First-principles data

r2SCAN meta-GGA gives rhombohedral CdAl₄P₄Se (#160) a mean atomic volume of 21.8 A^3/atom.